Computed values

With r2SCAN meta-GGA, we obtain for the (100) surface of A15 V3Si in Pm-3n (ending in V2Si over V and, on the other side, ending in V over V2Si) a mean surface energy of 2.51 J/m² and a mean tensile surface stress averaged over directions of 2.6 N/m.
With r2SCAN meta-GGA, we obtain for the KNaTeO₃·3H₂O (112̄0) surface in P31c, #159 (terminated by H (out of OH), with O₂H (out of O₃H), H and O beneath, from the bulk band edges) an electron affinity of 0.89 eV.
With r²SCAN with HSE06 band edges, we obtain for zinc replacing copper in tetragonal Cu₂S (in the growth that favours it most) a formation energy with Fermi level at valence band top (charge +1) of 0.33 eV, a formation energy with Fermi level at valence band top (charge 0) of 2.05 eV and a formation energy with Fermi level at valence band top (charge -1) of 3.81 eV.
Calculations on the (010) surface of Hf3GaN in Cmcm (ending in half a plane of Ga over 2 Hf) with r2SCAN meta-GGA yield an outer atoms move out from slab middle (Ga) of -0.01 Å.
Calculations on a neutral O vacancy in Ba2IrO5 in Pnma (site 8d at 0.18 0.01 0.62, O-rich) with r2SCAN meta-GGA yield a unrelaxed formation energy of 3.27 eV and a change of net moment of 0.0 μB.
With r2SCAN meta-GGA, we obtain for the (101) surface of SmRu2Ge2 in I4/mmm (ending in half a plane of Sm over Ru) a work function of 3.67 eV.
Calculations on Be migration by the interstitial mechanism in GaP (zinc-blende, charge +2) with RPA+ on r²SCAN's orbitals yield a migration barrier (in all three dimensions) of 0.96 eV.
Calculations on selenium replacing phosphorus next to hydrogen at an interstitial site in cubic InP in F4̄3m, #216 with r2SCAN meta-GGA yield a binding energy (positive if they attract) (Se_P(+1) + H_i(+1) → Se_P–H_i(+2)) of -0.40 eV and a binding energy (positive if they attract) (Se_P(+1) + H_i(-1) → Se_P–H_i(0)) of 0.56 eV.
Calculations on a single O ↔ Se site swap in SrSeO₄ in P2₁/c, #14 (charge: 0) with r2SCAN meta-GGA (remark: ends as another defect, in which an exchanged atom lies far from the site that it was given) yield an energy to exchange two nearby atoms of 6.45 eV.
Calculations on chlorine replacing oxygen in rutile TiO₂ in P4₂/mnm, #136 with r²SCAN with HSE06 band edges (remark: further charges may be stable) yield a transition level above valence band (+1/0) of 3.29 eV and a transition level below conduction band (+1/0) of 0.09 eV.
With r2SCAN meta-GGA, we obtain for the Zr₂Ir₆B (110) surface in Fm3̄m, #225 (terminated by 2 Ir, with Zr₂Ir₂B beneath) a surface energy of 2.89 J/m².
Calculations on Tl2AgBr2Cl in Cmc21 with r²SCAN+rVV10 yield a nearest neighbours (Ag–Cl) of 2.60 Å, a nearest neighbours (Ag–Br) of 2.74 Å and a nearest neighbours (Tl–Cl) of 2.98 Å.
Calculations on the Ni₂AlO₄ (111) surface in Fd3̄m, #227 (terminated by half a plane of Ni, with Al beneath) with r2SCAN meta-GGA yield a work function of 4.50 eV.
With r²SCAN with HSE06 band edges, we obtain for a tin vacancy in BeSnAsP in I2₁2₁2₁, #24 a zero phonon line (electron capture at charge +1) of 1.22 eV, a relaxation energy (electron capture at charge +1) of 0.27 eV, a mean phonon energy (electron capture at charge +1) of 27 meV, a lower bound on the Huang Rhys factor (electron capture at charge +1) of 9.8, a classical barrier to nonradiative capture (electron capture at charge +1) of 0.86 eV and an emission peak if radiative (electron capture at charge +1) of 0.96 eV.
Calculations on cadmium replacing gallium next to a gallium self-interstitial in α-GaN with HSE06 hybrid DFT yield a metastable transition level above valence band (+2/+1) of 2.85 eV, a metastable transition level below conduction band (+2/+1) of 0.35 eV, a metastable transition level above valence band (+1/0) of 2.61 eV and a metastable transition level below conduction band (+1/0) of 0.59 eV.
Calculations on magnesium replacing lanthanum in Ba₄La₃F₁₇ in P1, #1 (site 1a at 0.34 0.21 0.91) with r²SCAN with HSE06 band edges yield a zero phonon line (electron capture at charge 0) of 7.28 eV, a relaxation energy (electron capture at charge 0) of 2.78 eV, a mean phonon energy (electron capture at charge 0) of 52 meV, a lower bound on the Huang Rhys factor (electron capture at charge 0) of 52.9, a classical barrier to nonradiative capture (electron capture at charge 0) of 1.82 eV and an emission peak if radiative (electron capture at charge 0) of 4.50 eV.
With HSE06 hybrid DFT, we obtain for the (010) surface of Cu3POSe3 in Cm (ending in Cu over Se, from the bulk band edges) an ionization potential of 5.71 eV.
With r2SCAN meta-GGA, we obtain for the (100) surface of TbCrO4 in I41/amd (ending in O over TbCrO2) (remark: 4f moments left out) a moment within spheres of topmost atoms (Cr) of 0.64 μB.
Calculations on the B20 RuSi (111) surface (terminated by half a plane of Ru, with Si beneath, from the bulk band edges) with r2SCAN meta-GGA yield an electron affinity of 4.61 eV.
Calculations on the CO₂ (001) surface in P4₂/mnm, #136 (terminated by half a plane of CO₂, with CO₂ beneath) with r²SCAN+rVV10 yield an outer atoms move out from slab middle (C) of 0.03 Å and an outer atoms move out from slab middle (O) of 0.04 Å.
With HSE06 hybrid DFT, we obtain for the ordered Hg₀.₅Cd₀.₅Te (101̄0) surface in P3m1, #156 (HgTe-terminated, with CdTe beneath, from the bulk band edges) an electron affinity of 4.91 eV.
With r²SCAN+rVV10 with HSE06 band edges, we obtain for silicon replacing gallium in CuGaTeSe in Cc, #9 (remark: further charges may be stable) a transition level above valence band (+1/-1) of 1.20 eV and a transition level below conduction band (+1/-1) of 0.16 eV.
With r²SCAN with HSE06 band edges, we obtain for fluorine replacing oxygen in CsPbAsO₄ in P2₁/m, #11 (site 2e at 0.91 0.25 0.69, in the growth that favours it most) a formation energy with Fermi level in mid gap of 0.94 eV.
With r²SCAN+rVV10 with HSE06 band edges, we obtain for cadmium on the tin site in Cs₂CdSn₃Se₈ in P2₁2₁2₁, #19 (site 4a at 0.23 0.43 0.98) (remark: further charges may be stable) a unpaired electrons (charge +2) of 0.00, a unpaired electrons (charge 0) of 0.00, a unpaired electrons (charge -1) of 1 and a unpaired electrons (charge -2) of 0.00.
With r2SCAN meta-GGA, we obtain for the Fe₂CoAl (112) surface in Immm, #71 (Fe₂CoAl-terminated, with Fe₂CoAl beneath) a tensile surface stress averaged over directions of 1.7 N/m.
With r²SCAN with HSE06 band edges, we obtain for phosphorus replacing silicon in SrSiO₃ in P1̄, #2 (site 2i at 0.27 0.77 0.98, in the growth that favours it most) a formation energy with Fermi level in mid gap of 0.19 eV.
With r2SCAN meta-GGA, we obtain for the NiIr (001) surface in C2/m, #12 (Ni-terminated, with Ir beneath) a work function of 4.65 eV.
With r²SCAN+rVV10, we obtain for NiP₂Se₆ in C2, #5 a layer thickness between outermost nuclei of 3.20 Å, a layer strain when freed of 0.0 %, a layer spacing in the crystal of 6.57 Å and a shortest contact between layers of 3.84 Å.
With r²SCAN+rVV10, we obtain for SnAsTe3 in R3m a nearest neighbours (As–Te) of 2.85 Å and a nearest neighbours (Sn–Te) of 2.93 Å.
Calculations on sodium on the magnesium site in Na₄MgTeO₆ in C2, #5 with r²SCAN with HSE06 band edges (remark: further charges may be stable) yield an emission width at 300 K (electron capture at charge 0) of 0.73 eV.
Calculations on the Sr₂Rh₄PtB₄ (111) surface in Fmmm, #69 (Rh-terminated, with Sr beneath and, on the other side, Sr-terminated, with B beneath) with r2SCAN meta-GGA yield a mean surface energy of 1.75 J/m² and a mean tensile surface stress averaged over directions of 1.7 N/m.
With r²SCAN with HSE06 band edges, we obtain for a hafnium vacancy in CaBi₂HfO₆ in R3, #146 (in the growth that favours it most) a formation energy with Fermi level in mid gap of 0.92 eV.